Crystal  Space group  Method  Result
RhCu2Sn4  R-3m  r²SCAN  minimum Rh–Cu interatomic distance 2.60 Å; minimum Cu–Sn interatomic distance 2.65 Å; minimum Rh–Sn interatomic distance 2.71 Å
Ca3Co2O6  C2/c, #15  r²SCAN+U  formation enthalpy -2.35 eV atom⁻¹